Compound & Space group & Theory & Remark & Result \\
\hline
Hf3N2 & C2/m & r2SCAN meta-GGA & - & shear modulus 104 GPa; Young's modulus 268 GPa \\
monoclinic Ti$_{3}$Ta$_{2}$C$_{4}$ (31$\bar{2}$) surface & C2/m, #12 & r2SCAN meta-GGA & on (31−2), O next to Ta and Ti, H to C & energy of H2O's fragments side by side in r2SCAN -1.51 eV \\